Calculated properties

- tetragonal BaPd₂Ag₄ (I4/mmm): r2SCAN+SOC (remark: doubtful: it includes the strain energy of another functional's geometry) energy of formation -0.20 eV per atom
- monoclinic AlB₂P₂As(100) surface (C2), 15.4-Å-thick slab: HSE12s+SOC ionization potential 5.32 eV
- tetragonal Y₂Sb(001) surface (P4/nmm), 8.4-Å-thick slab: GAM work function 2.56 eV
- tetragonal PbClI(100) surface (P4/nmm), 7.1-Å-thick slab: HSE06 hybrid DFT electron affinity 3.95 eV
- HfCu2In, (110) film, about 9 Å thick: DFT (PBEsol) work function 4.59 eV
- YSi (Cmcm): DFT (PBEsol) volume 21.1 Å³ per atom
- LaWO4 (C2/c): r2SCAN meta-GGA mean distance from La to its 8 nearest neighbours 2.504 Å
- rhombohedral Sc₄Pd₂AgIn(101̄0) surface (R3̄m), 4.1-Å-thick slab: HSE06 hybrid DFT (remark: doubtful: it includes the strain energy of another functional's geometry) surface energy 1.32 J/m²
- tetragonal Ti₃Mo₂Cu (P4/mmm): r2SCAN meta-GGA density of states within about 0.4 eV of the Fermi level 1.086 states/eV per atom
- tetragonal MgHfZr₆ (P4/mmm): N12 density of states within about 0.4 eV of the Fermi level 1.241 states/eV per atom
- In4GaAs3Sb2 (R3m), (11-20) surface, 8.7 Å film: r2SCAN meta-GGA mean distance to the nearest neighbour 2.623 Å, distance between the film's outermost nuclei 7.717 Å, shortest distance between two atoms 2.465 Å
- orthorhombic Au₂BrI (Cmme), zinc replacing gold (Zn_Au) (6-fold site), substitution level 1/16: r2SCAN+D3(BJ) (remark: doubtful) substitution energy 0.13 eV